Calculations on YMnNiGe2 (I-4m2) with SevenNet-0 (machine-learned potential) yield a ΔHf of -0.61 eV per atom.

Calculations on Ta2Nb4MoW5 (Cm) with r²SCAN yield a ΔHf of -0.06 eV per atom.

With GGA-PBEsol, we obtain for Fe6Al2B (P-62m) a ΔHf of -0.22 eV per atom.

With PET-OMat-S (machine-learned potential), we obtain for TaTi3P4 (C2) a ΔHf of -1.01 eV per atom.

With SCAN, we obtain for CaB4 (calcium tetraboride) (Pnma) (remark: doubtful: it includes the strain energy of another functional's geometry) a ΔHf of -0.36 eV per atom.

Calculations on Cu6Al (R-3m) with HSE (remark: doubtful: it includes the strain energy of another functional's geometry) yield a ΔHf of -0.01 eV per atom.

With HSE, we obtain for IrInO4 (P21/c) (remark: doubtful: it includes the strain energy of another functional's geometry) a ΔHf of -0.98 eV per atom.

Calculations on Mg2RuGa (P63/mmc) with GGA-PBEsol yield a ΔHf of -0.17 eV per atom.

Calculations on TiIn3 (I4/mmm) with r2SCAN-L (remark: doubtful: it includes the strain energy of another functional's geometry) yield a ΔHf of -0.06 eV per atom.

Calculations on BaGa4O7 (C2/c) with GGA-PBEsol yield a ΔHf of -2.13 eV per atom.

Calculations on Hf2ZrIrAu2Al3 (Amm2) with r²SCAN yield a ΔHf of -0.83 eV per atom.

With HSE, we obtain for Ti5Mo3Al4N4 (P3m1) a ΔHf of -0.88 eV per atom.

Calculations on Bi2S2Te (R3m) with DFT-LDA (remark: doubtful: it includes the strain energy of another functional's geometry) yield a ΔHf of -0.36 eV per atom.

With r²SCAN, we obtain for Ca2RuSi2 (C2/m) a ΔHf of -0.62 eV per atom.

With GGA-PBEsol, we obtain for Co21Ga2B6 (Fm-3m) a ΔHf of -0.24 eV per atom.

With r²SCAN, we obtain for Ba2Ca2SbBiS (I4mm) a ΔHf of -1.59 eV per atom.

Calculations on MnFe3 (I4/mmm) with PET-OMat-S (machine-learned potential) yield a ΔHf of 0.05 eV per atom.

With MACE-MPA-0 (machine-learned potential), we obtain for Cd6SSe2Te3 (Cm) a ΔHf of -0.54 eV per atom.

With GGA-PBEsol, we obtain for Mg3ZnW4O16 (C2) a ΔHf of -2.39 eV per atom.

With r2SCAN+rVV10, we obtain for Na2TcI6 (R-3) a ΔHf of -0.89 eV per atom.

Calculations on LiRhS2 (P-3m1) with DFT-LDA (remark: doubtful: it includes the strain energy of another functional's geometry) yield a ΔHf of -0.97 eV per atom.

With MACE-MPA-0 (machine-learned potential), we obtain for ZnInGaSnN4 (Pm) a ΔHf of -0.07 eV per atom.

Calculations on Hf3ZrMo4Si4 (Pm) with AM05 (remark: doubtful: it includes the strain energy of another functional's geometry) yield a ΔHf of -0.78 eV per atom.

Calculations on Zr4Ir4FeCoNi2Al4 (I-42m) with WC yield a ΔHf of -0.74 eV per atom.